Simulation summary

According to r2SCAN-L, a zinc substitutional on niobium (Zn(Nb)) in ferroelectric LiNbO3 (1 in 8) (remark: doubtful: it includes the strain energy of another functional's geometry) has a substitution energy of 10.59 eV.
According to DFT (LDA), a bismuth substitutional on silicon (Bi(Si)) in tetragonal CaN2Si [I-42d] (1 in 16) has a net spin moment of the cell of 1 μB and a largest spin moment on one atom of 0.179 μB.
At the DFT (PBEsol) level, the (001) face of triclinic Ag8Cu [P-1] (18.3 Å film) shows a density of states within about 0.2 eV of the Fermi level of 0.275 states/eV per atom.
According to DFT (PBEsol), tetragonal SbSeU [P4/nmm] has a density of states within about 0.2 eV of the Fermi level of 2.054 states/eV per atom, a spin polarisation near the Fermi level of 86.54 % and a largest spin moment on one atom of 2.233 μB. When it is measured, the ordered moment is 1.5 μB (ZrSiS type, for U).
According to PET-MAD-S 1.6 (machine-learned potential), Lu substituting for V (12-fold site) in V5Se4 [I4/m] (1 in 15) has a substitution energy of 0.94 eV.
At the DFT (PBEsol) level, a sheet of HfTiSe2Te2 [Cm] (1 layer) shows a density of states within about 0.2 eV of the Fermi level of 0.253 states/eV per atom.
At the DFT (r2SCAN) level, the (10-11) face of rhombohedral CPd2V2 [R-3m] (7.3 Å film) shows a calculated band gap of 0.00 eV.
At the DFT (PBEsol) level, monoclinic Cu2HfSe2Te [C2/m] shows a volume of 22.2 Å³ per atom.